First-principles data

RbAuTe (Pmma) by DFT (r2SCAN) => band edge's slope at 300 K (valence edge at a fixed lattice) 0.05 meV/K, band edge's zero point shift (valence edge at a fixed lattice) 16 meV, band edge's shift at 300 K (valence edge at a fixed lattice) 26 meV